Ge4TeS3, two-dimensional structure | PBE | E_mix (reference: GeS and GeTe sheets of the same type): 25.98 meV atom⁻¹
Ge2TeS, sheet | MACE-MPA-0 (machine-learned potential) | E_mix (reference: GeS and GeTe sheets of the same type): 17.06 meV atom⁻¹